First-principles data

* Sb single atom on pristine 1T-phase SnS₂ monolayer, free-standing, at its adsorption site: r²SCAN+rVV10 (remark: this method missed its lab check) atom–sheet distance, measured from the sheet's mid-plane 3.17 Å
* 1T-SnS₂ monolayer, free-standing, with adjacent upper-face and lower-face S vacancies at minimum separation and one W atom, activated state for permeation through the membrane: r²SCAN+rVV10 atom–sheet distance, measured from the sheet's mid-plane 1.04 Å, atoms-in-molecules (AIM) charge on W 1.02 e, Hirshfeld-partitioned spin magnetization on W 0.00 μB, net spin moment 0 μB, distance of closest approach between W and S atoms 2.14 Å, distance of closest approach between W and Sn atoms 2.66 Å
* one Re atom on free-standing monolayer 1H-MoSe2 with one Mo vacancy, where it lands: r²SCAN+rVV10 (remark: this method missed its lab check) atom–sheet distance, measured from the sheet's mid-plane 0.00 Å
* single W adatom on a free-standing pristine 1H-MoSe₂ monolayer, activated state for permeation through the membrane: r²SCAN+rVV10 (remark: the top is a crossing of two electronic states) atom–sheet distance, measured from the sheet's mid-plane 2.91 Å, atoms-in-molecules (AIM) charge on W 0.70 e, Hirshfeld-partitioned spin magnetization on W 2.83 μB, net spin moment 4 μB, distance of closest approach between W and Se atoms 2.37 Å, distance of closest approach between W and Mo atoms 2.91 Å
* Hf single atom on pristine 1T-phase SnS₂ monolayer, free-standing, at the global minimum of the potential energy surface: r²SCAN+rVV10 atom–sheet distance, measured from the sheet's mid-plane 0.34 Å, atoms-in-molecules (AIM) charge on Hf 2.19 e, distance of closest approach between Hf and S atoms 2.45 Å
* one Ir atom on a free-standing trigonal-prismatic (1H) MoSe₂ monolayer lacking one Se atom in the upper face and the Se atom directly beneath it, activated state for permeation through the membrane: r²SCAN+rVV10 atom–sheet distance, measured from the sheet's mid-plane 0.15 Å, atoms-in-molecules (AIM) charge on Ir -0.73 e, Hirshfeld-partitioned spin magnetization on Ir 0.10 μB, net spin moment 1 μB, distance of closest approach between Ir and Mo atoms 2.29 Å, sheet deformation energy 3.29 eV
* single Ni atom on unsupported monolayer hexagonal BN with one B vacancy at 4% equibiaxial tensile strain, at its adsorption site: r²SCAN+rVV10 (remark: this method missed its lab check) atom–sheet distance, measured from the sheet's mid-plane 0.58 Å
* one Cu atom on free-standing monolayer 1H-WSe2 with two neighbouring empty Se columns, where it lands: r²SCAN+rVV10 (remark: this method missed its lab check) atom–sheet distance, measured from the sheet's mid-plane 1.81 Å